Task: estimate the DFT (PBEsol) result for the Zn_Al defect (site 1 of 3) in Al3As2GaN2 in Pm (1 in 12).
Answer: energy of substitution 0.93 eV

Q: What does rev-vdW-DF2 give for the Sn_Al defect (12-fold site) in Al6Co5 in C2/m (1 in 18) (remark: doubtful: it includes the strain energy of another functional's geometry)?
A: The energy of substitution is 1.13 eV.

Task: estimate the r2SCAN+D3(BJ) result for the Sr_Ba defect in BaClH5O3 in P4/nmm (1 in 4).
Answer: energy of substitution 0.21 eV

Q: What does DFT (PBEsol) give for Au substituting for Cu in CeCu2In in Fm-3m (1 in 16)?
A: The energy of substitution is -0.61 eV.

Q: What does optB86b-vdW give for the Ni_Cr defect in C3CrMoW in P-6 (1 in 6) (remark: doubtful: it includes the strain energy of another functional's geometry)?
A: The energy of substitution is 2.75 eV.

Task: estimate the DFT (PBEsol) result for the Pd_Ni defect (site 2 of 3) in Ba6Ni5O15 in R32 (1 in 5).
Answer: energy of substitution 0.80 eV

Task: estimate the PET-OMat-S (machine-learned potential) result for the Nb_Hf defect in a sheet of HfS2Te2Zr (1 in 6).
Answer: energy of substitution 1.61 eV

Q: What does DFT (PBEsol) give for the Bi_Pb defect (site 1 of 4) in Pb7S5Se2 in C2/m (1 in 21)?
A: The energy of substitution is 0.83 eV.

Task: estimate the PBEsol+D3 result for the N_O defect (site 1 of 6) in CdHg2O6Se in P-1 (1 in 24) (remark: doubtful: it includes the strain energy of another functional's geometry).
Answer: energy of substitution 4.02 eV

Q: What does hybrid DFT (HSE06) give for the Ni_Cd defect in NaCl-type cadmium selenide (1 in 16) (remark: doubtful: it includes the strain energy of another functional's geometry)?
A: The energy of substitution is 0.90 eV.

Task: estimate the DFT (r2SCAN) result for Lu substituting for Hf (site 2 of 3) in Hf3TiS8 in P2 (1 in 6).
Answer: energy of substitution 0.35 eV

Q: What does vdW-DF2 give for the In_Ga defect (3-fold site) in Ga5NSr6 in R-3c (1 in 10) (remark: doubtful: it includes the strain energy of another functional's geometry)?
A: The energy of substitution is 0.09 eV.

Q: What does DFT (PBEsol) give for the Hg_Ga defect in chromium gallium carbide MAX phase in P63/mmc (1 in 8) (remark: doubtful: the cells may be in different spin or electronic states, so their differences needn't come from the stated change)?
A: The energy of substitution is 1.14 eV.

Task: estimate the r2SCAN+rVV10 result for the Te_Ge defect (site 2 of 3) in calcium metagermanate wollastonite (1 in 6).
Answer: energy of substitution 2.78 eV

Task: estimate the BEEF-vdW result for Bi substituting for S in Zr5S2Se8 in P-1 (1 in 4) (remark: doubtful: it includes the strain energy of another functional's geometry).
Answer: energy of substitution 3.05 eV

Q: What does DFT (PBEsol) give for the Hg_Cd defect (site 1 of 3) in Br3Cd3Sb in Pm (1 in 12)?
A: The energy of substitution is 0.44 eV.